compound; symmetry; theory; result
Tl2CaThTe4; P2/m; r²SCAN+rVV10; "electron DOS effective mass 2.0 mₑ; effective density of states for electrons at T = 300 K 7e+19 cm⁻³; energy of the next conduction band above the lowest one 0.55 eV; hole effective mass mp* 0.33 mₑ; hole DOS mass mdh 0.33 mₑ; valence-band effective DOS at 300 K 4.9e+18 cm⁻³"
KAcTeSe; R3m; r²SCAN+rVV10; "electron DOS effective mass 1.3 mₑ; effective density of states for electrons at T = 300 K 3.9e+19 cm⁻³; energy of the next conduction band above the lowest one 1.90 eV; hole effective mass mp* 1.1 mₑ; hole DOS mass mdh 1.9 mₑ; valence-band effective DOS at 300 K 6.6e+19 cm⁻³"
C8H3B2Br4MnO3; P-1; r²SCAN+rVV10; "shortest H–C bond length 1.08 angstrom; shortest C–O bond length 1.15 angstrom; C–C nearest-neighbor distance 1.40 angstrom; shortest B–C bond length 1.53 angstrom; shortest Mn–C bond length 1.78 angstrom; shortest B–Br bond length 1.91 angstrom"
Mo4Cr; I4/m; DFT (r2SCAN); ρλ product along the least favorable axis 14.9 ×10⁻¹⁶ Ω m²
CrTiF6; C2/m; r²SCAN+U; "∂Eg/∂p 22.0 meV/GPa; calculated hydrostatic deformation potential of the gap (dE_g/dlnV) -0.94 eV; calculated V(∂Eg^dir/∂V) -1.26 eV; d ln μ/d ln V of the magnetic moment μ 0.01; bulk modulus −V(∂P/∂V) 42.8 GPa"
CaPdSn; P-62m; DFT (r2SCAN); "elastic modulus c11 116 GPa; elastic modulus c12 62.0 GPa; elastic modulus c13 53.4 GPa; elastic modulus c33 108 GPa; elastic modulus c44 36.6 GPa"
MgPd2Si; Cmcm; DFT (r2SCAN); "average Bader charge of Mg 1.61 e; average Bader charge of Pd -1.04 e; average Bader charge of Si 0.46 e"
BaRu2P2; I4/mmm; DFT (r2SCAN); "C_abs/V of a small sphere in water (400–700 nm) 17 μm²/μm³; C_abs/V of a small sphere in water (700–1350 nm) 5.3 μm²/μm³"